Calculated properties

HSE06 ΔSCF on r2SCAN+rVV10 geometries predicts that an N atom (in C9H24HfN3; bonded to 2 C and Hf; accepting an H bond from O) of the adsorbed product of the step O-H* + Hf(NEtMe)4 → O-Hf(NEtMe)3* + HNEtMe on SiO2 (amorphous, 4.1 surface OH per nm²) (adsorbed at an areal density of 0.69/nm²) (remark: not checked against measurements; one small patch, and a learned potential made the glass; the surface is metastable, as it has a lower form; the product may have lower forms) has a N 1s core-electron binding energy (CEBE) relative to that of N with 2 C and one Hf as bonded neighbors in the free TEMAH molecule of 0.91 eV.